{"formula": "Ba2LaAl2P4", "sg": "C2/m", "xc": "r2SCAN+rVV10", "imaginary part of the interband dielectric function at 0.5 eV": 16, "imaginary part of the interband dielectric function at 0.75 eV": 8.4, "imaginary part of the interband dielectric function at 1 eV": 5.0, "imaginary part of the interband dielectric function at 1.25 eV": 2.9, "imaginary part of the interband dielectric function at 1.5 eV": 2.0, "imaginary part of the interband dielectric function at 2 eV": 3.5}
{"formula": "In4Pt13Sc6", "sg": "Im-3m", "xc": "DFT (r2SCAN)", "main component Vzz of the EFG tensor at Sc [×10²¹ V/m²]": -3.18, "ηQ(Sc)": 0.00, "magnitude of CQ(Sc) [MHz]": 16.9, "maximum scandium nuclear quadrupole resonance (NQR) frequency [MHz]": 3.62, "main component Vzz of the EFG tensor at In [×10²¹ V/m²]": 20.1, "ηQ(In)": 0.00}